Computed values

According to r2SCAN+rVV10, an S atom (bonded to H and C, and to Ga of the surface) of intact adsorbed EtSH on bare In0.5Ga0.5As(110) (coverage 0.69 per nm²) (remark: the alloy is an ordered stand-in) has a d_S-H of 1.37 Å, a d_S-C of 1.83 Å, an interatomic distance of the S-Ga bond (adsorbate to substrate) of 2.50 Å and a z coordinate relative to the highest non-hydrogen atom of the slab without adsorbate of 1.6 Å. According to r2SCAN+rVV10, an S atom (in SH; bonded to H, and to 3 W of the surface) of the adsorbed product of the step H2S → SH* + H* (H2S dissociates at a bond to H) on W(110)-(2×1) with 0.5 ML of O in threefold hollow sites (adsorbed at an areal density of 0.88/nm²) (remark: the product may have lower forms) has a d_S-H of 1.36 Å, a smallest r(S–W) to a substrate atom of 2.48 Å, a longest adsorbate–surface S–W bond of 2.87 Å and a z coordinate relative to the highest non-hydrogen atom of the slab without adsorbate of 0.9 Å.